Calculated properties

## bare (010) surface of NiSi (space group Pnma, b < a and b < c), S atom (bonded to O and 2 Cl, and to Si of the surface) of intact adsorbed SOCl2, coverage 0.89 per nm²
r2SCAN ΔSCF on r2SCAN+rVV10 geometries results
remark: its lab check passed, but had no case like this; the thin slab distorts; the surface is metastable, as it has a lower form; at best metastable, as a reacted form is lower
BE(S 2p3/2) relative to the Fermi edge with single-line experimental calibration: 164.03 eV

## non-crystalline HfO2 with 6.7 surface OH groups per square nanometer, reaction Hf(NMe2)4 → HfC8H24N4(H)* (in which the surface's O-H bond parts, with what it took from the surface in brackets; Hf(NMe2)4 = tetrakis(dimethylamido)hafnium) at a full inhibitor layer of hexanethiol (bound by HexSH + OH* → C6H13S* + H2O; 4.2 per nm²), 1.19 nm² cell, gas at 10 Pa
transition-state theory on optB88-vdW//r2SCAN+rVV10 results
remark: not checked against measurements; one patch of a glass that a learned potential made; other bonds change too; with estimated vibrations
log10 of the rate constant of the reverse reaction in s⁻¹ at 250 °C: -0.3

## amorphous Si3N4 with 4.3 NH2 and 4.3 NH per nm², reaction BuNH2 → C4H11N* (in which the surface's N-Si bond parts; BuNH2 = butylamine), 1.16 nm² cell
r2SCAN+rVV10 results
remark: this method missed its lab check on barriers; its edge-sharing tetrahedra may be unusually reactive; one patch of a glass that a learned potential made; the slab has a lower form
barrier height measured from the adsorbed state: 0.99 eV
transition-state energy referenced to the reactants at infinite separation: 0.08 eV

## Ti(N(CH3)2)(NH2)Cp adsorbed on N/Ti-terminated TiN(100)
optB88-vdW//rev-vdW-DF2 results
remark: the same calculation in rev-vdW-DF2 missed its lab check
formation energy (reference phases: Ti(s), CH4(g), NH3(g), H2(g)): 3.07 eV

## pristine monoclinic ZrO2(-111) slab after swapping 0.8 O atoms per nm² for 2 Br atoms each, 1.33 nm² cell
r2SCAN+rVV10 results
number of back bonds broken in the simulation cell: 0.0

## amorphous form of InGaZnO4, Zn atom (bonded to 4 O; to 5 O without the defect; 2.42 Å from the defect) at an O vacancy holding one H (charge -1; as H on metal; the missing O was bonded to 1 In, 1 Ga and 2 Zn; nearest metals Ga at 1.7 Å, Zn at 2.0 Å, Zn at 2.4 Å, In at 3.1 Å and Ga at 3.2 Å)
r2SCAN results
remark: such values missed their lab check; a learned potential made the glass; it may ionize in a larger cell; metals trap two of the electrons, and in HSE06 such forms are almost never as stable as charge +1
⁶⁷Zn quadrupolar coupling constant C_Q: 29.6 MHz
η (EFG): 0.53

## 4H-silicon carbide, C self-interstitial, 4H polytype, charge 0, spin 1, about Cs symmetry, nucleus: Si with 4 C at 1.85 to 1.89 Å, 5.33 Å from the atom with the most spin, mean of 4 alike
DD-PBE0 on HSE06 geometries results
spin density integrated over the atom's Voronoi cell: 0.015 electrons

## the aqueous oxidation of the Si-Si bond of SiF3-SiH3 (a cluster model of silicon) by H2O2, 3 further explicit waters, etchant at 1 mol/L, multistep oxidation
B3LYP-D4/C-PCM results
remark: this method missed its lab check
Gibbs free energy increase at 25 °C between the two points that define the ωB97M-V barrier: 44.9 kJ mol⁻¹

## gas-phase protolysis Ru(CH3)Cp(CO)2 + HCl → RuCpCl(CO)2 + CH4
ωB97X-D3(BJ) results
S(TS) − ΣS(isolated starting reactants) at 298 K and 1 bar for step 1 of 2 on the singlet path: -137.2 J/(mol K)
ZPE contribution to ΔH‡ referenced to infinitely separated reactants (singlet channel, step 1 of 2): -1.4 kJ mol⁻¹

## gas-phase dissociative electron attachment e⁻ + ZnEt2(OH2) → ZnEt(OH2) + C2H5⁻
r2SCAN-D4//ωB97X-D3(BJ) results
remark: not checked against measurements
thermochemical reaction threshold ΔE(0 K): 3.09 eV

## cubic boron nitride, Cl interstitial, in the lowest form on its migration path
PBEsol results
remark: not checked against measurements
charge-state +1 relaxation volume, Fermi level pinned to the valence band edge: 19.8 Å^3
charge-state +1 relaxation volume, Fermi level pinned to the conduction band edge: 20.2 Å^3

## gaseous V(O)H3, name: trihydridooxovanadium
PBE0-D3(BJ)//ωB97X-D3(BJ) results
remark: not checked against measurements
vertical ionization energy: 11.78 eV
vertical electron affinity: 1.80 eV
EA_adiab: 2.38 eV
vertical photodetachment energy of the anion: 2.69 eV

## Σ67 (776)[1-10] symmetric tilt grain boundary in bcc W
r2SCAN results
radius of the largest interstitial hole, to the nearest nucleus: 2.21 Å

## Mo_1 on Rh(100)
transition-state theory on r2SCAN+rVV10 results
remark: this method missed its lab check on barriers; the program warned about an electronic state
jump rate per path along the easiest diffusion direction at 25 °C: 1.1e-09 s⁻¹
jump rate per path along the easiest diffusion direction at 100 °C: 2.3e-05 s⁻¹
jump rate per path along the easiest diffusion direction at 250 °C: 1.9 s⁻¹
jump rate per path along the easiest diffusion direction at 400 °C: 1000 s⁻¹

## melt-quenched Ti3SiN4 film of about 10 Å thickness between two fcc Rh(111) crystals, the lowest in energy of 3 small samples, listed from the bottom up, close-packed rows parallel, the two leads aligned
r2SCAN results
remark: a learned potential made the glass
mean Bader partial charge of Si in the interlayer: 2.49 e
mean Bader partial charge of N in the interlayer: -1.78 e
mean Bader partial charge of Ti in the interlayer: 1.87 e

## ZB indium phosphide, Hf-on-In substitution
r2SCAN+rVV10 with HSE06 band edges + a hydrogenic model with r2SCAN's band mass results
remark: spin-orbit coupling matters here, and is left out; less sure for a partly filled d or f shell; this method missed its lab check
(1+/0) thermodynamic transition level above the valence band edge: 1.41 eV
donor ionization energy (1+/0): 0.01 eV

## Si2Cl6 on the 0.25 ML fcc-O (2×2) precovered Ir(111) surface, coverage 0.98 per nm², intact
r2SCAN+rVV10 results
remark: at best metastable, as a reacted form is lower in r2SCAN+rVV10
length of the shortest adsorbate-to-surface Cl-Ir bond: 2.71 Å
largest change in d(Si–Cl) from the free to the adsorbed molecule: 0.053 Å
largest Si-Si bond length change upon adsorption: 0.041 Å

## free pair of neutral fluorine and molybdenum atoms, lowest electronic state found, relative to the separate atoms
scalar-relativistic PBE0 results
remark: not checked against measurements
pair potential V(r) at r = 1.1 Å: 26.70 eV
pair potential V(r) at r = 1.2 Å: 14.79 eV
pair potential V(r) at r = 1.3 Å: 7.382 eV
pair potential V(r) at r = 1.4 Å: 2.399 eV
pair potential V(r) at r = 1.5 Å: -1.034 eV
pair potential V(r) at r = 1.6 Å: -3.048 eV

## short-circuited capacitor of tetragonal P4mm PbTiO3(001) with Ni-terminated NiAl(001) electrodes, 17 cation planes thick, ending in TiO2, CsCl-type NiAl strained to fit the film, abrupt single-domain model, planes counted from the interface that the polarization points away from
r2SCAN+rVV10 results
remark: not checked against measurements
average Bader charge of the cations in cation plane 7: 2.30 e
average Bader charge of the cations in cation plane 8: 1.43 e
average Bader charge of the cations in cation plane 9: 2.30 e
average Bader charge of the cations in cation plane 10: 1.43 e
average Bader charge of the cations in cation plane 11: 2.30 e
average Bader charge of the cations in cation plane 12: 1.43 e

## GeSi3 (P-4m2), W on Ge's site, an ordered alloy
r2SCAN results
remark: may be far off, from a poor partition
Bader charge of the W atom in charge state 0: 0.20 e
Bader charge of the W atom in charge state -1: 0.13 e

## freestanding (010)-oriented monoclinic Hf0.5Zr0.5O2 (P21/c) thin film with a thickness of 6 cation layers, Hf and Zr in alternate planes, with 1 HF taken up on each face per 27 Å² cell
PBEsol on r2SCAN+rVV10 geometries results
remark: not checked against measurements; sensitive to the arrangement of H
abs(E_vac(top face) − E_vac(bottom face)): 0.01 eV

## RuTi (Pm-3m, cubic), vacancy-mediated migration of W, on Ru's site, paired with a vacancy of Ru, rich limits set by the pure elements or spontaneous vacancies, ignoring other compounds
optB86b-vdW on r2SCAN geometries results
remark: the same calculation in r2SCAN missed its lab check; an upper bound; diffusion in real samples may be far faster
diffusion activation energy at the equilibrium vacancy concentration under Ru-rich conditions: 6.86 eV
diffusion activation energy at the equilibrium vacancy concentration under Ti-rich conditions: 5.33 eV

## reactant complex of the gas-phase oxidative addition Rh(C2H4)(acac) + CH3CH2I → Rh(C2H4)(C2H5)(acac)I, singlet; acac: acetylacetonate
ωB97X-D3(BJ) results
distance between the C and I atoms whose bond is broken in the reaction: 2.13 Å
Mayer bond order of the C–I bond broken in the reaction: 1.01
Rh-C internuclear distance for the bond formed in going from reactants to products: 3.60 Å
bond order (Mayer) of the Rh–C bond formed on going from reactants to products: 0.00
Rh-I internuclear distance for the bond formed in going from reactants to products: 2.57 Å
bond order (Mayer) of the Rh–I bond formed on going from reactants to products: 0.61

## pseudomorphic Ni on V(100)
PBEsol results
remark: the same calculation in r2SCAN+rVV10 missed its lab check on wetting
ΔE per atom for adding monolayer 1 from unstrained bulk metal (< 0 for wetting): -0.47 eV
film growth energy per atom for monolayer 2, referenced to the relaxed bulk metal: 0.05 eV
film growth energy per atom for monolayer 3, referenced to the relaxed bulk metal: 0.20 eV
areal energy cost of depositing the first monolayer from the bulk metal (negative if favorable): -0.87 J/m^2
per-atom atomization energy of the first adsorbed monolayer, to free atoms and the bare substrate: 5.93 eV
E_buried − E_overlayer per film atom, for the first monolayer under the top substrate layer: 0.58 eV

## gas-phase ion-pair formation e⁻ + Ru(EtCp)Et(CO)2 → Ru(EtCp)Et(CO)⁻ (rearranged) + CO⁺ + e⁻
PBE0-D3(BJ)//ωB97X-D3(BJ) results
remark: not checked against measurements
thermochemical reaction threshold ΔE(0 K): 14.96 eV

## nickel disilicide (Fm-3m, cubic), isolated [100] wire in vacuum, 1.66 nm in diameter,, 90 atoms per repeat, as Ni30Si60
PBEsol on rescaled r2SCAN geometries results
remark: not checked against measurements
energy per atom relative to the bulk crystal at 0 K: 0.301 eV/atom
excess energy normalized by the nominal surface area at 0 K: 1.54 J/m^2

## protolytic equilibrium [Co(C6H6O7)(H2O)3] ⇌ [Co(C6H5O7)(H2O)3]⁻ + H⁺ in aqueous medium, ligand, in any protonation state: citrate
ωB97M-V/SMD//B3LYP-D4 with no outer waters and a literature proton hydration energy results
remark: this method missed its lab check; the method's mean absolute error on like measurements is 4.1 log units
ionisation constant pKa at 25 °C: 2.6
standard Gibbs free energy change for the reaction at 25 °C: 15.1 kJ mol⁻¹

## ZB gallium arsenide, B-on-Ga substitution adjacent to a missing As atom, in its lowest form at each charge
r2SCAN results
P_min (q = +3, EF at VBM), lowest principal value of the elastic dipole tensor Pij (P > 0 for expansion): 1.5 eV
middle of the three eigenvalues of the elastic dipole P, charge state q = +3, Fermi level pinned at the VBM, P > 0 for expansion: 1.5 eV
highest principal component of the elastic dipole tensor, P_max (charge state +3, Fermi level at the valence band maximum, positive for expansion of the host): 8.1 eV

## CF3COOH adsorbed on H-terminated Si(111), with one H on each top Si atom, coverage 0.87 per nm², intact
RPBE-D3//r2SCAN+rVV10 results
remark: not checked against measurements; at best metastable, as a reacted form is lower in r2SCAN+rVV10
adsorption energy (negative if bound): -0.21 eV

## gaseous WOBr2⁻, anion of: dibromooxotungsten
ωB97M-V//ωB97X-D3(BJ) results
spin multiplicity of the ground state: 2

## Ru(CH2CHCH2)(CH2CCH2)(a) → Ru(CH2CHCH2)(a) + CH2CCH2(a) on the ruthenium (0001) surface
rev-vdW-DF2 results
remark: this method puts whole depositions too far uphill
energy of reaction with all species adsorbed separately: 0.17 eV

## gas-phase dissociation SnMe2Et⁺ → SnMe2⁺ + C2H5
ωB97M-V//ωB97X-D3(BJ) results
remark: not checked against measurements
energy change on dissociation at 0 K: 2.90 eV